Relaxed structures from a DFT study of W on Al's site in InAl3P4 (P-43m)

They can include metastable forms and reference structures, such as a clean host or a free molecule. Learned potentials proposed many of the starting structures, and made any amorphous part.

A periodic cell (Al17In6P24W, charge +3), relaxed in r2SCAN:
48
Lattice="-5.5794 -5.5794 5.5794 -5.5794 5.5794 5.5794 -5.5794 0 -11.1589" pbc="T T T"
P -6.991 1.5 -7.067
Al -8.33 -2.718 -5.63
In -11.104 0.04 -5.626
In -5.483 -0.039 -5.538
Al -8.409 2.862 -5.53
P -9.759 -4.072 -4.083
P -12.591 -1.479 -4.086
P -7.03 -1.448 -4.133
P -9.699 1.459 -4.125
W -11.164 -2.771 -2.783
Al -2.79 -0.02 -2.791
Al -8.316 0.05 -2.838
Al -11.16 2.795 -2.791
Al -5.578 2.785 -2.766
P -7.021 -4.116 -1.465
P -9.73 -1.479 -1.49
P -4.115 -1.461 -1.458
P -12.622 1.462 -1.454
P -9.696 4.096 -1.458
P -7.03 1.448 -1.446
Al -8.317 -2.843 0.041
In -11.216 0.042 0.047
In -5.575 -0.019 -0.012
In -0.098 -0.04 -0.047
Al -8.351 2.774 0.013
P -7.035 -1.449 1.448
P -9.683 1.435 1.449
P -9.699 -4.107 1.471
P -12.616 -1.451 1.476
P -4.139 1.46 1.464
P -7.04 4.122 1.456
Al -2.825 -0.036 2.716
Al -5.585 -2.793 2.764
Al -8.371 -0.026 2.79
Al -11.13 2.785 2.783
Al -5.61 2.782 2.794
Al -13.916 -0.034 2.865
P -7.043 -4.108 4.108
P -9.705 -1.453 4.13
P -4.126 -1.455 4.107
P -7.058 1.434 4.132
P -4.136 4.128 4.13
Al -8.424 -2.845 5.537
In -11.164 -0.018 5.584
Al -8.389 2.771 5.57
P -9.714 1.447 7.028
P -7.043 4.1 7.036
Al -8.427 0.049 8.419

A periodic cell (Al17In6P24W, charge +1, atomic moments summing to 1.6 μB), relaxed in r2SCAN with forces of up to 0.12 eV/Å left:
48
Lattice="-5.5794 -5.5794 5.5794 -5.5794 5.5794 5.5794 -5.5794 0 -11.1589" pbc="T T T"
P -7.043 1.459 -7.033
Al -8.348 -2.758 -5.6
In -5.54 -0.013 -5.573
Al -8.394 2.819 -5.555
P -9.703 -4.119 -4.12
P -7.026 -1.447 -4.131
P -9.709 1.457 -4.123
W -11.162 -2.784 -2.787
Al -8.341 0.028 -2.817
Al -2.79 -0.005 -2.79
Al -11.162 2.795 -2.79
Al -5.576 2.787 -2.784
P -7.02 -4.128 -1.453
P -9.693 -1.457 -1.461
P -4.12 -1.461 -1.46
P -12.616 1.46 -1.455
P -7.033 1.456 -1.454
P -9.696 4.113 -1.461
Al -8.34 -2.818 0.019
In -11.177 0.015 0.014
In -5.582 -0.013 -0.013
In -0.039 -0.013 -0.01
Al -8.363 2.786 0.003
P -9.7 -4.12 1.459
P -12.612 -1.455 1.459
P -7.037 -1.451 1.454
P -1.466 -1.462 1.459
P -9.695 1.448 1.451
P -4.143 1.45 1.454
P -7.038 4.121 1.459
Al -5.588 -2.793 2.783
Al -13.927 -0.014 2.819
Al -8.371 -0.009 2.79
Al -2.815 -0.014 2.762
Al -11.149 2.787 2.785
Al -5.592 2.786 2.795
P -7.041 -4.121 4.122
P -9.702 -1.455 4.124
P -4.129 -1.459 4.121
P -7.046 1.447 4.129
P -4.134 4.129 4.13
Al -8.4 -2.819 5.562
In -11.156 -0.013 5.586
In -5.563 0.012 5.562
Al -8.378 2.784 5.579
P -7.047 -1.456 7.041
P -9.71 1.455 7.034
Al -8.399 0.027 8.396

A periodic cell (Al17In6P24W, charge -1), relaxed in r2SCAN with forces of up to 0.13 eV/Å left:
48
Lattice="-5.5794 -5.5794 5.5794 -5.5794 5.5794 5.5794 -5.5794 0 -11.1589" pbc="T T T"
P -7.042 -1.437 -9.689
Al -8.387 0.006 -8.346
P -7.043 1.477 -7.037
In -11.142 -5.57 -5.566
Al -8.374 -2.782 -5.571
In -5.61 0.009 -5.577
Al -8.384 2.793 -5.567
P -9.714 -4.1 -4.1
P -12.626 -1.467 -4.096
P -7.046 -1.449 -4.103
P -9.719 1.468 -4.113
W -11.167 -2.775 -2.779
Al -5.594 -2.778 -2.773
Al -8.38 0.019 -2.777
Al -2.797 0.018 -2.781
Al -11.171 2.796 -2.782
P -9.708 -1.468 -1.461
P -9.716 4.134 -1.451
P -7.036 -4.123 -1.438
P -4.128 -1.446 -1.445
P -12.62 1.469 -1.445
P -7.039 1.476 -1.448
Al -8.369 -2.779 0.016
In -11.146 0 -0.005
In -5.595 0.006 0.005
Al -8.385 2.806 0.003
P -9.709 -4.118 1.46
P -12.619 -1.443 1.456
P -7.043 -1.445 1.476
P -9.715 1.478 1.472
P -4.143 1.457 1.458
P -7.045 4.133 1.464
Al -11.165 -2.779 2.785
Al -5.594 -2.782 2.812
Al -13.952 0.005 2.789
Al -8.379 0.018 2.797
Al -5.586 2.798 2.795
P -7.049 -4.118 4.142
P -9.711 -1.445 4.122
P -4.14 -1.447 4.141
P -7.046 1.474 4.129
P -4.13 4.125 4.121
Al -8.387 -2.778 5.586
In -11.16 0.006 5.59
In -5.609 0 5.601
Al -8.37 2.808 5.597
P -9.716 1.476 7.045
Al -8.377 0.018 8.375

A periodic cell (Al17In6P24W, charge -1, atomic moments summing to 1.3 μB), relaxed in r2SCAN with forces of up to 0.11 eV/Å left:
48
Lattice="-5.5794 -5.5794 5.5794 -5.5794 5.5794 5.5794 -5.5794 0 -11.1589" pbc="T T T"
P -9.709 -1.471 -7.008
P -7.081 1.47 -7.044
In -11.145 -5.564 -5.55
Al -8.337 -2.797 -5.575
In -5.592 0.015 -5.61
Al -8.403 2.78 -5.583
In -11.184 -0.029 -5.55
P -9.66 -4.109 -4.111
P -7.013 -1.455 -4.126
P -9.711 1.442 -4.113
W -11.162 -2.805 -2.791
Al -8.345 0 -2.792
Al -2.79 0.009 -2.789
Al -11.162 2.784 -2.79
P -7.011 -4.131 -1.451
P -9.663 -1.484 -1.485
P -4.122 -1.451 -1.456
P -12.611 1.442 -1.465
P -7.03 1.478 -1.462
P -9.694 4.13 -1.47
Al -8.35 -2.794 -0.005
In -11.132 -0.029 -0.033
In -5.598 -0.002 -0.011
Al -8.376 2.802 -0.006
P -9.696 -4.124 1.443
P -12.611 -1.468 1.427
P -7.038 -1.451 1.467
P -1.468 -1.445 1.47
P -4.154 1.448 1.453
P -9.703 1.46 1.451
P -7.038 4.132 1.455
Al -11.156 -2.784 2.768
Al -5.589 -2.786 2.812
Al -13.914 -0.003 2.776
Al -8.37 0.013 2.79
Al -2.828 -0.001 2.807
Al -11.151 2.79 2.786
Al -5.592 2.79 2.794
P -7.046 -4.123 4.141
P -9.702 -1.455 4.111
P -7.038 1.459 4.131
P -4.148 4.122 4.124
Al -8.392 -2.794 5.587
In -11.142 -0.003 5.584
Al -8.365 2.801 5.588
P -9.715 1.477 7.041
P -7.078 -1.48 7.063
Al -8.397 0.001 8.37

A periodic cell (Al17In6P24W, charge -3), relaxed in r2SCAN:
48
Lattice="-5.5794 -5.5794 5.5794 -5.5794 5.5794 5.5794 -5.5794 0 -11.1589" pbc="T T T"
P -7.036 -1.441 -9.672
Al -8.392 0.004 -8.318
P -9.687 -1.483 -6.981
P -7.065 1.478 -7.049
In -5.612 0.014 -5.61
Al -8.402 2.751 -5.6
In -11.107 -5.556 -5.525
Al -8.322 -2.825 -5.541
In -11.193 -0.06 -5.512
P -9.654 -4.092 -4.079
P -12.638 -1.522 -4.062
P -6.997 -1.474 -4.099
P -9.699 1.424 -4.098
W -11.156 -2.821 -2.778
Al -8.353 -0.031 -2.767
Al -2.783 0.012 -2.78
Al -11.154 2.763 -2.78
P -9.66 -1.528 -1.501
P -12.602 1.423 -1.457
P -7.026 1.472 -1.453
P -9.688 4.134 -1.467
P -6.996 -4.142 -1.442
P -4.108 -1.455 -1.44
Al -8.334 -2.789 -0.009
In -11.101 -0.065 -0.05
In -5.59 -0.004 0.006
Al -8.375 2.804 -0.004
P -9.684 -4.129 1.442
P -12.614 -1.481 1.418
P -7.024 -1.458 1.49
P -4.147 1.44 1.465
P -9.698 1.462 1.462
P -7.033 4.129 1.461
Al -11.153 -2.789 2.766
Al -5.574 -2.793 2.836
Al -13.908 -0.002 2.764
Al -8.359 0.021 2.799
Al -11.136 2.783 2.806
Al -5.585 2.78 2.797
P -9.697 -1.459 4.107
P -7.022 1.459 4.139
P -4.148 4.106 4.121
P -7.043 -4.131 4.159
Al -8.385 -2.788 5.611
In -11.129 -0.005 5.591
Al -8.344 2.8 5.607
P -9.699 1.474 7.054
Al -8.369 -0.027 8.367

A periodic cell (Al17In6P24W, charge -3, atomic moments summing to 0.7 μB), relaxed in r2SCAN with forces of up to 0.10 eV/Å left:
48
Lattice="-5.5794 -5.5794 5.5794 -5.5794 5.5794 5.5794 -5.5794 0 -11.1589" pbc="T T T"
P -7.027 -1.43 -9.695
Al -8.375 0.024 -8.347
P -9.684 -1.464 -7.024
P -7.065 1.49 -7.028
In -11.109 -5.551 -5.565
Al -8.341 -2.821 -5.584
In -5.625 0.027 -5.594
Al -8.396 2.758 -5.576
P -9.677 -4.078 -4.126
P -12.618 -1.52 -4.112
P -7.034 -1.476 -4.11
P -9.724 1.428 -4.114
W -11.164 -2.82 -2.787
Al -5.585 -2.79 -2.776
Al -8.394 -0.031 -2.773
Al -2.793 0.01 -2.788
Al -11.162 2.767 -2.79
P -9.698 -1.527 -1.472
P -12.594 1.424 -1.466
P -7.051 1.474 -1.463
P -9.716 4.143 -1.463
P -7.028 -4.125 -1.434
P -4.125 -1.446 -1.446
Al -8.37 -2.776 0.012
In -11.112 -0.049 -0.024
In -5.605 0.007 -0.004
Al -8.39 2.813 -0.011
P -12.637 -1.459 1.442
P -4.138 1.455 1.435
P -9.705 -4.126 1.458
P -7.031 -1.448 1.488
P -9.708 1.481 1.465
P -7.037 4.136 1.45
Al -11.176 -2.779 2.765
Al -5.571 -2.78 2.812
Al -13.951 0.025 2.768
Al -8.369 0.028 2.793
Al -5.579 2.792 2.779
P -7.038 -4.126 4.123
P -9.712 -1.451 4.093
P -7.031 1.48 4.122
P -4.126 4.103 4.109
Al -8.37 -2.776 5.568
In -5.616 -0.051 5.599
In -11.139 0.007 5.577
Al -8.351 2.814 5.594
P -9.696 1.473 7.04
Al -8.347 -0.03 8.348

A periodic cell (Al17In6P24W, charge -2, atomic moments summing to 0.4 μB), relaxed in r2SCAN:
48
Lattice="-5.5794 -5.5794 5.5794 -5.5794 5.5794 5.5794 -5.5794 0 -11.1589" pbc="T T T"
P -7.048 -1.428 -9.683
Al -8.399 0.015 -8.33
P -9.71 -1.456 -6.998
P -7.077 1.491 -7.04
Al -8.35 -2.796 -5.559
In -5.626 0.027 -5.597
Al -8.407 2.782 -5.581
In -11.127 -5.55 -5.542
In -11.2 -0.026 -5.532
P -9.682 -4.083 -4.095
P -12.64 -1.486 -4.074
P -7.028 -1.453 -4.101
P -9.722 1.453 -4.102
W -11.172 -2.802 -2.779
Al -5.583 -2.778 -2.773
Al -8.375 0.001 -2.77
Al -2.799 0.027 -2.779
Al -11.171 2.792 -2.782
P -9.693 -1.491 -1.489
P -12.615 1.453 -1.456
P -7.039 1.487 -1.454
P -9.712 4.146 -1.456
P -7.027 -4.122 -1.441
P -4.126 -1.439 -1.44
Al -8.364 -2.768 -0.001
In -11.128 -0.028 -0.033
In -5.604 0.012 0.006
Al -8.388 2.815 -0.001
P -9.704 -4.114 1.448
P -12.627 -1.452 1.435
P -7.043 -1.443 1.485
P -9.714 1.48 1.467
P -4.153 1.459 1.46
P -7.048 4.144 1.461
Al -11.168 -2.773 2.769
Al -5.594 -2.777 2.828
Al -13.941 0.012 2.772
Al -8.378 0.029 2.799
Al -5.596 2.8 2.794
P -9.713 -1.446 4.113
P -7.042 1.476 4.135
P -4.15 4.125 4.119
P -7.056 -4.115 4.153
Al -8.391 -2.768 5.602
In -11.151 0.012 5.587
Al -8.367 2.812 5.603
P -9.72 1.485 7.052
Al -8.38 0.002 8.369

A periodic cell (Al17In6P24W, charge -2, atomic moments summing to 1.8 μB), relaxed in r2SCAN:
48
Lattice="-5.5794 -5.5794 5.5794 -5.5794 5.5794 5.5794 -5.5794 0 -11.1589" pbc="T T T"
P -7.036 -1.421 -9.688
Al -8.38 0.042 -8.347
P -9.685 -1.451 -7.019
P -7.081 1.504 -7.002
In -11.117 -5.544 -5.558
Al -8.346 -2.813 -5.585
In -5.634 0.032 -5.579
Al -8.41 2.769 -5.554
P -9.679 -4.066 -4.127
P -7.043 -1.473 -4.105
P -9.737 1.432 -4.099
W -11.174 -2.781 -2.778
Al -5.592 -2.777 -2.766
Al -8.39 -0.026 -2.771
Al -2.8 0.021 -2.78
Al -11.171 2.783 -2.78
P -12.598 1.429 -1.46
P -7.058 1.478 -1.454
P -9.722 4.154 -1.452
P -7.035 -4.112 -1.421
P -9.67 -1.505 -1.427
P -4.132 -1.434 -1.437
Al -8.364 -2.772 0.041
In -11.124 -0.039 -0.002
In -5.612 0.015 0.006
Al -8.393 2.823 -0.001
P -4.146 1.467 1.442
P -9.717 -4.115 1.468
P -12.649 -1.445 1.455
P -7.03 -1.435 1.507
P -9.714 1.495 1.472
P -7.044 4.149 1.458
Al -11.191 -2.769 2.772
Al -5.569 -2.771 2.825
Al -13.959 0.042 2.787
Al -8.378 0.041 2.8
Al -5.59 2.803 2.788
P -7.041 -4.117 4.132
P -9.728 -1.438 4.092
P -7.042 1.49 4.132
P -4.136 4.108 4.122
Al -8.393 -2.775 5.558
In -11.145 0.015 5.586
In -5.619 -0.04 5.597
Al -8.363 2.822 5.603
P -7.083 -1.5 7.018
P -9.702 1.476 7.052
Al -8.367 -0.025 8.368

A periodic cell (Al17In6P24W, atomic moments summing to 0.8 μB), relaxed in r2SCAN with forces of up to 0.11 eV/Å left:
48
Lattice="-5.5794 -5.5794 5.5794 -5.5794 5.5794 5.5794 -5.5794 0 -11.1589" pbc="T T T"
P -7.038 1.452 -7.044
Al -8.358 -2.784 -5.597
In -5.566 -0.012 -5.588
Al -8.376 2.794 -5.569
P -9.695 -4.127 -4.119
P -12.625 -1.466 -4.109
P -7.029 -1.458 -4.133
P -9.706 1.452 -4.128
W -11.157 -2.797 -2.794
Al -8.346 0.017 -2.805
Al -2.788 -0.005 -2.793
Al -11.159 2.787 -2.794
P -7.023 -4.133 -1.455
P -9.689 -1.468 -1.479
P -4.121 -1.464 -1.464
P -12.612 1.451 -1.459
P -7.023 1.462 -1.461
P -9.694 4.113 -1.465
Al -8.357 -2.807 0.004
In -11.152 -0.006 -0.009
In -5.581 -0.011 -0.012
Al -8.364 2.786 -0.005
P -9.698 -4.131 1.45
P -12.6 -1.463 1.447
P -4.134 1.444 1.449
P -9.696 1.45 1.45
P -7.039 -1.455 1.451
P -7.032 4.119 1.455
Al -11.147 -2.794 2.783
Al -5.591 -2.793 2.788
Al -13.926 -0.016 2.791
Al -8.368 -0.005 2.787
Al -2.807 -0.017 2.783
Al -11.155 2.783 2.781
Al -5.58 2.783 2.79
P -7.038 -4.131 4.124
P -9.696 -1.46 4.12
P -4.135 -1.465 4.124
P -7.039 1.451 4.123
P -4.127 4.119 4.125
Al -8.379 -2.808 5.571
In -11.153 -0.011 5.579
In -5.581 -0.007 5.577
Al -8.373 2.785 5.579
In -5.587 5.569 5.578
P -9.715 1.461 7.033
P -7.04 4.116 7.034
Al -8.391 0.014 8.374

A periodic cell (Al17In6P24W, atomic moments summing to 2.2 μB), relaxed in r2SCAN with forces of up to 0.11 eV/Å left:
48
Lattice="-5.5794 -5.5794 5.5794 -5.5794 5.5794 5.5794 -5.5794 0 -11.1589" pbc="T T T"
P -9.711 -1.473 -7.008
P -7.112 1.466 -7.036
Al -8.318 -2.781 -5.588
In -11.174 -0.028 -5.551
In -5.562 0.026 -5.618
Al -8.424 2.797 -5.567
In -11.175 -5.553 -5.544
P -9.633 -4.111 -4.117
P -6.998 -1.438 -4.143
P -9.718 1.441 -4.109
W -11.164 -2.802 -2.788
Al -8.327 0.013 -2.81
Al -2.79 0.002 -2.79
Al -11.162 2.791 -2.79
P -6.999 -4.129 -1.458
P -9.633 -1.474 -1.48
P -4.118 -1.456 -1.457
P -12.606 1.442 -1.468
P -7.026 1.472 -1.463
P -9.688 4.129 -1.475
Al -8.321 -2.804 0.004
In -11.144 -0.028 -0.034
In -5.594 -0.009 -0.013
Al -8.369 2.795 -0.007
P -9.687 -4.119 1.44
P -12.608 -1.469 1.427
P -9.697 1.444 1.438
P -7.03 -1.451 1.469
P -1.472 -1.445 1.474
P -4.164 1.449 1.459
P -7.04 4.126 1.456
Al -11.152 -2.79 2.769
Al -5.592 -2.791 2.81
Al -13.898 -0.01 2.79
Al -8.37 0.003 2.79
Al -2.843 -0.01 2.791
Al -11.139 2.79 2.775
Al -5.604 2.789 2.805
P -7.054 -4.119 4.142
P -9.71 -1.455 4.109
P -7.045 1.443 4.144
P -4.163 4.138 4.142
Al -8.42 -2.803 5.578
In -11.145 -0.009 5.587
Al -8.371 2.795 5.589
P -9.718 1.471 7.043
P -7.108 -1.469 7.058
Al -8.415 0.014 8.39

A periodic cell (Al17In6P24W, charge +2, atomic moments summing to 0.8 μB), relaxed in r2SCAN with forces of up to 0.14 eV/Å left:
48
Lattice="-5.5794 -5.5794 5.5794 -5.5794 5.5794 5.5794 -5.5794 0 -11.1589" pbc="T T T"
P -7.042 1.487 -7.071
Al -8.34 -2.741 -5.623
In -11.121 0.008 -5.603
In -5.505 -0.017 -5.571
Al -8.395 2.833 -5.543
P -9.696 -4.09 -4.092
P -12.634 -1.485 -4.087
P -7.025 -1.441 -4.147
P -9.707 1.455 -4.128
W -11.159 -2.784 -2.791
Al -8.323 0.043 -2.835
Al -2.784 -0.021 -2.795
Al -11.16 2.791 -2.794
Al -5.571 2.783 -2.779
P -7.015 -4.126 -1.464
P -9.678 -1.485 -1.499
P -4.111 -1.471 -1.468
P -7.022 1.449 -1.456
P -12.613 1.456 -1.456
P -9.695 4.103 -1.466
P -15.287 -1.444 -1.44
Al -8.323 -2.836 0.028
In -11.192 0.012 0.014
In -5.572 -0.024 -0.02
In -0.069 -0.02 -0.023
Al -8.354 2.775 -0.002
P -7.032 -1.452 1.445
P -9.681 1.429 1.438
P -9.694 -4.12 1.463
P -12.608 -1.458 1.462
P -4.142 1.45 1.458
P -7.036 4.108 1.457
Al -2.818 -0.029 2.739
Al -5.59 -2.798 2.767
Al -13.917 -0.028 2.835
Al -8.37 -0.028 2.787
Al -11.137 2.78 2.77
Al -5.596 2.779 2.804
P -7.042 -4.118 4.113
P -9.705 -1.459 4.127
P -4.131 -1.463 4.107
P -7.053 1.425 4.134
Al -8.412 -2.836 5.548
In -11.162 -0.021 5.585
Al -8.38 2.771 5.573
P -9.714 1.449 7.028
P -7.042 4.106 7.034
Al -8.412 0.041 8.403

A periodic cell (Al35In12P48W, charge +1, atomic moments summing to 1.6 μB), relaxed in r2SCAN:
96
Lattice="5.5794 11.1589 5.5794 5.5794 5.5794 -11.1589 -5.5794 11.1589 -5.5794" pbc="T T T"
P 1.464 18.207 -15.272
Al 2.811 16.718 -13.92
P 4.115 12.613 -12.618
P 1.452 15.277 -12.612
Al 2.794 13.948 -11.152
In 0.025 16.734 -11.141
Al 2.813 19.506 -11.136
P 4.135 9.692 -9.691
P 1.456 12.614 -9.702
P -1.459 15.287 -9.711
P 4.126 15.289 -9.707
P 1.46 18.201 -9.69
P 4.129 20.867 -9.706
W 5.583 8.364 -8.365
Al 0.002 13.958 -8.368
Al 5.582 13.962 -8.37
Al 2.797 16.736 -8.363
Al 5.58 19.525 -8.369
Al 2.79 22.309 -8.366
Al 5.579 25.099 -8.37
Al 2.772 11.178 -8.342
P 4.117 7.046 -7.045
P 1.447 9.709 -7.034
P 7.032 9.696 -7.042
P -1.462 12.619 -7.042
P 4.119 12.631 -7.042
P 1.454 15.289 -7.034
P 7.036 15.288 -7.032
P 4.116 18.207 -7.037
P 1.454 20.865 -7.032
P 7.032 20.865 -7.029
P 4.115 23.78 -7.041
Al -2.79 8.37 -5.576
Al 2.768 8.4 -5.558
In 0.001 11.177 -5.575
In 5.553 11.184 -5.567
Al 8.365 13.947 -5.585
Al -2.767 13.984 -5.601
Al 2.788 13.96 -5.576
In 5.572 16.745 -5.588
In 11.132 16.737 -5.596
In 0.008 16.757 -5.584
Al 2.785 19.532 -5.575
Al 8.349 19.505 -5.596
In 5.571 22.324 -5.582
P 1.454 7.036 -4.127
P -1.453 9.709 -4.128
P 4.128 9.705 -4.121
P 1.465 12.62 -4.122
P 7.044 12.612 -4.123
P -1.442 15.288 -4.127
P 4.128 15.289 -4.127
P 9.706 15.278 -4.127
P 1.461 18.198 -4.115
P 7.028 18.2 -4.12
P 4.124 20.867 -4.126
Al 2.793 5.585 -2.794
Al 0.004 8.375 -2.786
Al 5.58 8.373 -2.78
Al 2.79 11.16 -2.786
Al 5.575 13.949 -2.795
Al 0.013 13.952 -2.79
Al 2.79 16.735 -2.788
Al 8.347 16.716 -2.818
Al -2.768 16.755 -2.817
Al 0 19.532 -2.792
Al 5.569 19.533 -2.788
Al 2.786 22.317 -2.794
P 1.452 4.129 -1.463
P 4.116 7.042 -1.46
P 1.456 9.708 -1.454
P -1.451 12.623 -1.46
P 4.122 12.619 -1.461
P 1.457 15.285 -1.453
P 7.031 15.285 -1.457
P -1.458 18.197 -1.457
P 4.115 18.203 -1.461
P 1.455 20.869 -1.447
In 0.028 5.607 -0.014
Al 2.795 8.38 -0.001
In 0.009 11.166 0.005
In 5.579 11.166 -0.002
Al 8.365 13.949 -0.004
Al 2.793 13.95 -0.003
In 0.007 16.744 -0.002
In 5.57 16.746 -0.007
P 1.462 7.048 1.462
P 4.128 9.71 1.456
P 1.462 12.623 1.457
P 7.039 12.619 1.457
P 4.125 15.286 1.451
P 1.462 18.197 1.461
Al 2.785 11.156 2.784
Al 5.581 13.953 2.778
Al 2.788 16.728 2.788
P 4.119 12.626 4.109

A periodic cell (Al35In12P48W, charge -1), relaxed in r2SCAN:
96
Lattice="5.5794 11.1589 5.5794 5.5794 5.5794 -11.1589 -5.5794 11.1589 -5.5794" pbc="T T T"
P 1.444 18.216 -15.252
Al 0.001 13.959 -13.947
Al 2.792 22.309 -13.944
P 1.456 15.286 -12.611
In 0.004 11.167 -11.161
In 5.565 11.152 -11.156
Al 2.786 13.95 -11.164
In -0.024 16.748 -11.169
Al 2.791 19.532 -11.154
In 5.577 22.328 -11.158
P 4.126 9.681 -9.691
P 1.457 12.621 -9.702
P -1.463 15.278 -9.693
P 4.127 15.281 -9.706
P 1.458 18.191 -9.7
P 7.039 18.19 -9.697
P 4.129 20.866 -9.699
P 7.039 23.777 -9.697
Al 2.793 5.569 -8.352
Al 0.006 8.366 -8.37
W 5.579 8.382 -8.368
Al -2.782 11.152 -8.371
Al 2.787 11.153 -8.374
Al -0.002 13.945 -8.372
Al 5.58 13.939 -8.37
Al 2.786 16.733 -8.374
Al 5.58 19.528 -8.369
Al 2.789 22.317 -8.367
P 4.136 7.056 -7.061
P 1.456 9.698 -7.035
P 7.031 9.682 -7.046
P -1.45 12.611 -7.043
P 4.117 12.614 -7.038
P 1.456 15.278 -7.037
P 7.032 15.279 -7.033
P 4.12 18.192 -7.04
P 1.451 20.861 -7.035
P 7.03 20.862 -7.04
P 4.121 23.78 -7.037
Al 2.788 2.79 -5.573
In 0.001 5.589 -5.573
Al -2.787 8.369 -5.578
Al 2.791 8.352 -5.58
In -5.555 11.167 -5.567
In 0.007 11.156 -5.586
In 5.595 11.152 -5.583
Al -2.792 13.933 -5.578
Al 2.793 13.942 -5.583
Al 8.373 13.952 -5.572
In -0.004 16.735 -5.584
In 5.584 16.744 -5.574
Al 2.79 19.526 -5.582
Al 8.366 19.528 -5.581
P 1.455 7.034 -4.108
P -1.449 9.703 -4.13
P 4.122 9.701 -4.127
P 1.462 12.613 -4.121
P 7.039 12.624 -4.112
P -1.451 15.28 -4.13
P 4.123 15.28 -4.125
P 9.704 15.285 -4.126
P 1.459 18.191 -4.126
P 7.04 18.189 -4.117
P 4.129 20.859 -4.131
Al 0 2.786 -2.78
Al 2.782 5.568 -2.783
Al -0.004 8.366 -2.79
Al 5.578 8.365 -2.798
Al 2.791 11.146 -2.793
Al -2.793 11.154 -2.802
Al -0.002 13.944 -2.793
Al 5.578 13.948 -2.785
Al 2.789 16.732 -2.789
Al 0.005 19.526 -2.791
P 1.455 4.121 -1.451
P -1.463 7.042 -1.464
P 4.118 7.036 -1.462
P 1.451 9.702 -1.453
P -1.46 12.617 -1.461
P 4.113 12.616 -1.46
P 1.452 15.281 -1.452
P -1.457 18.203 -1.462
P 4.119 18.196 -1.461
P 1.464 20.853 -1.466
P 7.023 15.276 -1.445
Al 2.784 8.363 0.001
In -0.005 11.166 -0.005
In 5.578 11.164 0
Al 2.788 13.947 0.005
P 1.46 7.033 1.456
P 4.127 9.699 1.451
P 7.037 12.612 1.462
P 4.127 15.28 1.456
Al 2.796 11.152 2.795
Al 2.791 16.734 2.791
P 4.121 12.61 4.122

A periodic cell (Al35In12P48W, atomic moments summing to 2.2 μB), relaxed in r2SCAN:
96
Lattice="5.5794 11.1589 5.5794 5.5794 5.5794 -11.1589 -5.5794 11.1589 -5.5794" pbc="T T T"
Al -0.003 13.956 -13.945
P 4.115 12.603 -12.606
P 1.455 15.292 -12.613
In -0.008 11.169 -11.163
Al 2.786 13.95 -11.158
In -0.013 16.773 -11.187
In 5.586 5.616 -11.127
In 5.574 11.141 -11.136
Al 2.837 19.513 -11.145
P 4.055 9.679 -9.696
P 1.446 12.626 -9.705
P -1.458 15.296 -9.718
P 4.134 15.279 -9.712
P 1.462 18.196 -9.713
P 4.139 20.867 -9.694
P 7.038 23.779 -9.69
W 5.581 8.388 -8.373
Al 2.751 11.162 -8.363
Al 5.584 13.939 -8.374
Al -0.005 13.963 -8.38
Al 2.79 16.73 -8.382
Al 8.375 16.729 -8.361
Al 0.003 19.526 -8.379
Al 5.579 19.524 -8.369
Al 2.79 22.312 -8.369
Al 8.364 22.308 -8.366
P 4.066 7.057 -7.071
P 4.12 12.604 -7.051
P 1.427 9.706 -7.036
P 7.108 9.674 -7.045
P -1.456 12.62 -7.049
P 1.46 15.281 -7.042
P 7.031 15.277 -7.033
P 4.108 18.197 -7.048
P 9.695 18.2 -7.027
P 1.451 20.862 -7.037
P 7.017 20.863 -7.04
P 4.111 23.784 -7.041
Al -2.793 8.367 -5.572
Al 2.756 8.377 -5.579
In 5.591 11.137 -5.612
In -0.01 11.168 -5.574
Al 2.794 13.938 -5.589
Al -2.756 13.96 -5.58
Al 8.371 13.95 -5.577
In 5.56 16.734 -5.593
In 0.019 16.752 -5.588
Al 2.787 19.53 -5.581
Al 8.324 19.513 -5.588
P 1.456 7.023 -4.116
P -1.443 9.686 -4.121
P 4.13 9.694 -4.145
P -4.06 12.632 -4.086
P 1.469 12.608 -4.126
P 7.037 12.603 -4.133
P -1.421 15.287 -4.129
P 4.119 15.274 -4.131
P 9.701 15.293 -4.122
P 1.465 18.201 -4.115
P 7.005 18.188 -4.127
P 4.119 20.869 -4.129
Al -0.002 2.79 -2.78
Al 2.787 5.569 -2.785
Al 0.006 8.351 -2.781
Al -2.749 11.144 -2.772
Al 2.796 11.14 -2.799
Al 0.023 13.945 -2.791
Al 5.572 13.934 -2.798
Al -2.746 16.74 -2.797
Al 2.791 16.73 -2.79
Al 8.329 16.725 -2.802
Al 0.012 19.54 -2.781
Al 5.561 19.526 -2.792
Al 2.785 22.317 -2.79
P 4.125 7.034 -1.467
P 1.465 9.689 -1.455
P -1.427 12.614 -1.456
P 4.113 12.609 -1.466
P 7.018 15.267 -1.456
P -1.445 18.209 -1.454
P 4.111 18.195 -1.457
P 1.455 4.118 -1.44
P 1.46 15.283 -1.448
P 1.455 20.879 -1.435
Al 2.798 8.358 0.002
In 0.024 11.156 0.004
In 5.576 11.162 -0.002
Al 2.794 13.944 0.003
Al 8.362 13.948 0.003
In 0.005 16.745 0.004
In 5.572 16.739 -0.002
P 1.468 7.022 1.462
P 4.13 9.7 1.458
P 1.469 12.615 1.468
P 7.03 12.616 1.462
P 4.124 15.28 1.459
